At the r²SCAN+rVV10 with the gap of HSE06, with independent particles level, monoclinic Hg3Se2S (C2, monoclinic) shows a largest principal refractive index at 1550 nm of 3.20.
According to DFT-r2SCAN, hexagonal Ca3MoN3 (P63/m, hexagonal) has a formation enthalpy of -1.00 eV/atom.
According to DFT-r2SCAN, cubic Ni2Al3Ge (Pn-3m, cubic) has a ratio of the second-largest to the largest principal plasma energy of 1, a solar absorption efficiency of a flat surface of 31 %, a light transmittance τ_v of a layer of thickness 10 nm under daylight illumination of 31 %, a localised surface plasmon Q factor (−ε_1/ε_2) for 633 nm light of 0.00, a reflectivity at 633 nm of 42 % and a reflectance contrast between polarisations at 633 nm of 0 points.
According to DFT-r2SCAN, GeAs2 (Pmc21) has a bulk modulus B_0 of 20 GPa.
According to Boltzmann equation in r²SCAN+rVV10, arsenopyrite-type OsAsS has a fraction of the phonon thermal conductivity carried by interband tunneling at 300 K (r2SCAN BTE) of 0.27 %, a κ_L anisotropy (max/min) at 300 K from the r²SCAN phonon BTE of 1.19, a lattice thermal conductivity along the least conductive direction at 300 K (BTE, r2SCAN) of 29.92 W/(m K), an average phonon linewidth-to-frequency ratio at 300 K from the Boltzmann transport equation with r2SCAN of 0.23 % and an average lattice thermal conductivity at 300 K (r2SCAN+rVV10) of 32.9 W/(m K).
At the DFT-r2SCAN level, trigonal Cu5Zn3FeS9 (P31m, trigonal) shows a modulus of rigidity (G) of 25 GPa and an elastic modulus (E) of 69 GPa.
At the DFT-HSE06 level, LiMoO2 (P-1) shows a calculated minimum direct band gap of 1.95 eV, a density ρ of 6.17 g cm⁻³ and a signed distance to the hull of all other phases (positive above) of -20 meV atom⁻¹.
According to DFT-r2SCAN, hexagonal Ti4Se3S (P-6m2, hexagonal) has a largest site-resolved magnetic moment of 0.94 μ_B, a saturation magnetisation μ_0M_s of 0.00 T, a spin polarization ratio at the Fermi energy (absolute value) of 0.00 % and an energy by which FM order is favored over the best competing order of -35 meV per magnetic atom.
At the DFT-r2SCAN level, hexagonal LiSm3SiTe3S4 (P63, hexagonal) shows a bulk modulus B_0 of 57 GPa.
At the DFT-r2SCAN level, Nd2PdPtO5 (Pna21) shows a density ρ of 8.20 g cm⁻³ and a signed distance to the hull of all other phases (positive above) of 130 meV atom⁻¹.
According to DFT-r2SCAN, orthorhombic Na3Fe2RhAs3 (Pmmn, orthorhombic) has a density ρ of 5.02 g cm⁻³, a signed distance to the hull of all other phases (positive above) of 25 meV atom⁻¹, an atomisation energy per atom of 3.40 eV/atom and a DOS at E_F of 0.21 per eV per atom.
At the DFT-r2SCAN level, the (010) surface of CsRb3Hf4Ge3O16 (P1) shows a surface formation energy of 0.60 J m⁻².